Simulation summary

| Crystal | Case | Method | Remark | Lower limit of the common logarithm of the W(110)-to-SiO2 uptake-rate ratio at 150 °C | Lower limit of the common logarithm of the W(110)-to-SiO2 uptake-rate ratio at 250 °C | Upper limit of log10 of the uptake rate on W(110) over that on SiO2 at 150 °C | Upper limit of log10 of the uptake rate on W(110) over that on SiO2 at 250 °C |
|---|---|---|---|---|---|---|---|
| clean W(110) compared with amorphous SiO2 with an OH density of 4.1 nm⁻² | initial uptake of dichlorobis(cyclopentadienyl)hafnium after the inhibitor acetic acid (100 Pa; a full layer wherever it stays), p_precursor = 10 Pa | transition-state theory on r2SCAN+rVV10 (no better than guessing on published processes) | this method missed its lab check on sticking probabilities; first steps on ideal surfaces, not a film's selectivity; one patch of a glass that a learned potential made; the limits are for a further step that takes 1 s or no time; the reference surface relaxed to a lower form; the slab has a lower form; this approach missed its lab check on selectivity; uptake on SiO2 is rough; uptake on W(110) may be too low | -40.3 | -32.4 | -35.1 | -28.1 |